DFT results

r²SCAN run on Ta3B2 in P4/mbm, no. 127 finished: crystallographic density D_x = 14.91 g/cm³, cohesive energy = 7.99 eV per atom, electronic DOS g(E_F) = 0.242 per eV per atom [lab value: density 15.01 g/cm³ (D5a, tetragonal)]
r²SCAN run on In2SeS in R-3m, no. 166 finished: width of the transparency window above the lowest plasmon = 0.47 eV, hyperbolic bandwidth = 0.00 eV, C* = 32, CIELAB lightness = 44, color coordinate a* = 5, CIE 1976 colour parameter b* = -32
r2SCAN+rVV10 run on RuMg2Y2 in I4/mmm, no. 139 finished: atomic volume = 24 Å3/atom
HSE run on MgCN2 in R-3m, no. 166 finished: enthalpy of formation = -0.6 eV per atom [lab value: formation enthalpy -0.661 eV/atom (298 K)]
r²SCAN run on Cu2OF3 in P-1 finished: maximum atomic magnetic moment μ_max = 0.78 μB, μ_0M = 0.18 T, energy of the lowest non-ferromagnetic order relative to the ferromagnetic state = 79 meV per magnetic atom
r2SCAN, at 0 K, by one route run on WOSCl in C2, no. 5 finished: spontaneous polarization = 25.9 μC/cm2
r2SCAN+rVV10 run on V2Tl4O7 in R-3m, no. 166 finished: total magnetic moment per atom = 0.0 μB/atom
vdW-DF3-opt2 run on SbPO4 in P21/m finished: total magnetic moment per atom = 0.0 μB/atom